InN (0001)A [P6_3mc] on top of GaS (0001) [P6_3/mmc] by r2SCAN+rVV10 with HSE06 band edges → valence offset (film less substrate) -0.26 eV, conduction offset (film less substrate) -1.85 eV
InAs/In0.625Ga0.375As0.75Sb0.25 heterostructure on InAs(001) by HSE06 + SOC → electron barrier from the first layer into the second 0.120 eV, hole barrier from the first layer into the second -0.285 eV, calculated first layer's gap 0.300 eV, calculated second layer's gap 0.134 eV
CoSi2/GaAs (100) contact by DFT-r2SCAN → interface energy 1.58 J/m²
GaAs/In0.0625Al0.9375As on GaAs(110) by HSE06 + SOC → electron barrier from the first layer into the second 0.108 eV, hole barrier from the first layer into the second 0.485 eV, calculated first layer's gap 1.304 eV, calculated second layer's gap 1.897 eV
SiGe (110) [F-43m] on top of Ge (110) [Fd-3m], fit 2 by r2SCAN+rVV10 with dielectric-dependent hybrid r2SCAN band edges (remark: this method missed its lab check) → valence offset (film less substrate) -0.39 eV, conduction offset (film less substrate) 0.02 eV
In0.5625Ga0.4375Sb/In0.5Al0.5Sb heterostructure on In0.5625Al0.4375Sb(001) by HSE06 + SOC → electron barrier from the first layer into the second 0.588 eV, hole barrier from the first layer into the second 0.243 eV, calculated first layer's gap 0.135 eV, calculated second layer's gap 0.966 eV
GaSb (100) [F-43m] on top of KGa3 (112) [I-4m2] by r2SCAN+rVV10 with HSE06 band edges → valence offset (film less substrate) 0.31 eV, conduction offset (film less substrate) 0.40 eV
P63/mmc PtSn(10-11) on R-3m RbLuS2(0001) by r2SCAN+rVV10 with HSE06 band edges (remark: this method failed a lab check: a barrier's change between two metals on one substrate) → electron barrier 3.01 eV, hole barrier 0.23 eV
Al on amorphous Al2O3 by DFT-r2SCAN (remark: a learned potential made the glass) → work function of the parted electrode 4.171 eV, unrelaxed work of separation 1.594 J/m²
Pnma Co2Si(100) on I4/mcm Fe2B(001) by r2SCAN+rVV10 → shortest distance across 2.01 Å
Zr3Zn/a-HfO2 stack by r2SCAN with HSE06 band edges (remark: a learned potential made the glass; doubtful) → hole barrier 4.336 eV
Nb3Al2C (110) [P4_132] on Ca3SnO (110) [Pm-3m] by r2SCAN+rVV10 → shortest distance across 2.66 Å, interface dipole 2.11 eV
In0.875Al0.125P/InAs0.3125P0.6875 heterostructure on InP(001) by HSE06 + SOC → electron barrier from the first layer into the second -0.323 eV, hole barrier from the first layer into the second -0.230 eV, calculated first layer's gap 1.573 eV, calculated second layer's gap 1.020 eV
P63/mmc BN(0001) on R-3m RbLaO2(0001) by r2SCAN+rVV10 with HSE06 band edges → valence offset (film less substrate) -4.03 eV, conduction offset (film less substrate) -3.26 eV
PtSi(110)/Si(111) interface with interstitial H, at a coverage of 1.3 × 10¹⁴ atoms cm⁻² by DFT-r2SCAN (remark: another sort of site lies lower; a lone dopant may differ; an idealized interface; this method failed its lab check) → electron barrier 0.51 eV, hole barrier 0.26 eV
BaTiO3 (11-20) [R3m] on top of AgCuS (010) [Cmcm] by r2SCAN+rVV10 with HSE06 band edges → valence offset (film less substrate) -2.32 eV, conduction offset (film less substrate) 0.22 eV
Sn (101) [I4_1/amd] on BAs (111)B [F-43m] by r2SCAN+rVV10 (remark: this method failed a lab check: work of separation) → work of separation 1.47 J/m²
WO3 (−101) covered by Au (111) by r2SCAN+rVV10 with HSE06 band edges → electron barrier 0.12 eV
La4Ti3O12 (0001) [R-3] on top of SnNb2O6 (100) [C2/c] by r2SCAN+rVV10 with HSE06 band edges → valence offset (film less substrate) -1.13 eV, conduction offset (film less substrate) 0.88 eV
BeAl2O4 (101) covered by Ir (111) by r2SCAN+rVV10 → spacing 1.75 Å
C49-TiSi2/Si (100) contact, with interfacial Ba by r2SCAN with HSE06 band edges (remark: this method failed its lab check) → electron barrier 0.09 eV, hole barrier 1.03 eV
P63/mmc Cr2AlC(0001) on I41/amd TiO2(101) by r2SCAN+rVV10 (remark: this method failed a lab check: work of separation) → work of separation 2.35 J/m²
CdGeAs2 (110) [I-42d] on top of AlInAs2 (112) [P-4m2] [zincblende (110)], fit 3 by r2SCAN+rVV10 (remark: not checked against measurements) → valence offset (film less substrate) 0.21 eV, conduction offset (film less substrate) -0.80 eV
a-Hf0.6Ga0.4O1.54N0.17 on top of GaN by DFT-r2SCAN (remark: a learned potential made the glass) → insulator density 7.554 g/cm³, insulator's optical permittivity 3.991